Calculated properties

Within DFT (PBE), a (1 1 0)-oriented surface of tetragonal silicon(IV) sulfide [I-42d, no. 122] (10.0 Å thin film) is found to have a mean NN distance of 2.095 Å, a slab thickness d between the centres of the outermost atoms of 9.822 Å and a min. internuclear distance of 1.953 Å.

A sheet of 4H-SnS2 [P63mc] (4 layers) was studied in r²SCAN+D3(BJ), where its mean NN distance equals 2.569 Å, its thickness between the outermost atoms equals 20.84 Å and its mean interlayer d-spacing equals 5.970 Å.

Within PBE+D3(BJ), a nanosheet of SbVC2 [R3m, no. 160] (2-layer slab) is found to have a mean NN distance of 2.000 Å, a thickness between the outermost atoms of 10.33 Å and a mean interlayer d-spacing of 6.914 Å.

The (100) surface of WGeSi [Cmcm] (9.2 Å film) was studied in DFT (PBEsol), where its mean NN distance equals 2.540 Å, its slab thickness d between the centres of the outermost atoms equals 7.363 Å and its min. internuclear distance equals 2.513 Å.

A (0 1 0)-oriented surface of marcasite-type nickel diantimonide (6.4 Å thin film) was studied in DFT (PBE), where its mean NN distance equals 2.517 Å, its slab thickness d between the centres of the outermost atoms equals 4.790 Å and its min. internuclear distance equals 2.508 Å.

Within DFT (PBEsol), a (0 1 0)-oriented surface of Ti3MoCN [Imm2, no. 44] (6.3 Å thin film) is found to have a mean NN distance of 2.018 Å, a slab thickness d between the centres of the outermost atoms of 4.415 Å and a min. internuclear distance of 1.974 Å.

Within DFT (PBE), the (010) surface of Y2O3 [Pbcn] (8.7 Å film) is found to have a mean NN distance of 2.198 Å, a slab thickness d between the centres of the outermost atoms of 7.788 Å and a min. internuclear distance of 2.073 Å.

A (11-20)-oriented surface of In2Ga3PAs4 [R3m, no. 160] (6.1 Å thin film) was studied in r2SCAN meta-GGA, where its mean NN distance equals 2.447 Å, its slab thickness d between the centres of the outermost atoms equals 4.858 Å and its min. internuclear distance equals 2.314 Å.

The (100) surface of Co3Ag [Pmmn] (6.2 Å film) was studied in DFT (PBEsol), where its mean NN distance equals 2.429 Å, its slab thickness d between the centres of the outermost atoms equals 4.606 Å and its min. internuclear distance equals 2.362 Å.

A (11-20)-oriented surface of intermetallic AuCu2 [P-3m1, no. 164] (7.0 Å thin film) was studied in DFT (PBE), where its mean NN distance equals 2.526 Å, its slab thickness d between the centres of the outermost atoms equals 5.737 Å and its min. internuclear distance equals 2.438 Å.

Within r²SCAN+D3(BJ), a nanosheet of CdGeBr6 [R3, no. 146] (1-layer) is found to have a mean NN distance of 2.534 Å, a thickness between the outermost atoms of 2.959 Å and a cell parameter a of 6.684 Å.

Within DFT (PBEsol), the (11-20) surface of TaNbC [P3m1] (7.8 Å film) is found to have a mean NN distance of 2.112 Å, a slab thickness d between the centres of the outermost atoms of 6.066 Å and a min. internuclear distance of 2.082 Å.

Within r2SCAN meta-GGA, a (1 0 0)-oriented surface of double perovskite strontium magnesium tungstate [I4/m, no. 87] (5.5 Å thin film) is found to have a mean NN distance of 1.953 Å, a slab thickness d between the centres of the outermost atoms of 5.136 Å and a min. internuclear distance of 1.793 Å.

A (1 0 0)-oriented surface of intermetallic NiCu5 [C2/m, no. 12] (4.1 Å thin film) was studied in r2SCAN meta-GGA, where its mean NN distance equals 2.441 Å, its slab thickness d between the centres of the outermost atoms equals 2.124 Å and its min. internuclear distance equals 2.423 Å.

A film, in (010) orientation, of titanium monosilicide (approx. thickness 12 Å, V instead of the outermost Ti) was studied in DFT (PBEsol), where its mean NN distance equals 2.622 Å, its thickness between the outermost atoms equals 10.06 Å and its nearest-neighbor distance between a substituted site and the rest of the film equals 2.623 Å.

Within DFT (PBEsol), a nanosheet of Sn2Pt2Se3S5 is found to have a mean NN distance of 2.449 Å, a thickness between the outermost atoms of 3.125 Å, a cell parameter a of 7.293 Å, a unit-cell edge length b of 12.59 Å, an average distance d_avg from S to the 3 nearest atoms of 2.462 Å and an average distance d_avg from Se to the 3 nearest atoms of 2.620 Å.

A (1 1 0)-oriented surface of titanium molybdenum nitride (TiMoN) [I41md, no. 109] (5.9 Å thin film) was studied in DFT (PBEsol), where its mean NN distance equals 1.961 Å, its slab thickness d between the centres of the outermost atoms equals 4.473 Å and its min. internuclear distance equals 1.861 Å.

The (100) surface of LiCuS2 [Pnnm] (8.8 Å film) was studied in DFT (PBEsol), where its mean NN distance equals 2.286 Å, its slab thickness d between the centres of the outermost atoms equals 8.042 Å and its min. internuclear distance equals 2.209 Å.

Within PBE+D3(BJ), a nanosheet of MoSTe [Cm, no. 8] (2-layer slab) is found to have a mean NN distance of 2.501 Å, a thickness between the outermost atoms of 10.40 Å and a mean interlayer d-spacing of 6.685 Å.

A (1 1 0)-oriented surface of intermetallic CoCu3 [Pmmm, no. 47] (6.1 Å thin film) was studied in DFT (PBEsol), where its mean NN distance equals 2.433 Å, its slab thickness d between the centres of the outermost atoms equals 4.125 Å and its min. internuclear distance equals 2.326 Å.

Within DFT (PBEsol), a (1 0 0)-oriented surface of sodium zinc antimonide [P4/nmm, no. 129] (6.6 Å thin film) is found to have a mean NN distance of 2.807 Å, a slab thickness d between the centres of the outermost atoms of 4.914 Å and a min. internuclear distance of 2.589 Å.

Within rev-vdW-DF2, a sheet of CoNiAsI [P3m1] (1 layer) is found to have a mean NN distance of 2.334 Å, a thickness between the outermost atoms of 3.501 Å and a cell parameter a of 3.744 Å.

Within DFT-LDA, the (11-20) surface of CuPt-ordered In2AsSb [R3m] (6.6 Å film) is found to have a mean NN distance of 2.648 Å, a slab thickness d between the centres of the outermost atoms of 5.127 Å and a min. internuclear distance of 2.584 Å.

Within DFT (PBE), a (0 1 0)-oriented surface of scandium indium aluminum nitride (Sc3InAlN5) [Imm2, no. 44] (9.0 Å thin film) is found to have a mean NN distance of 2.173 Å, a slab thickness d between the centres of the outermost atoms of 6.937 Å and a min. internuclear distance of 2.080 Å.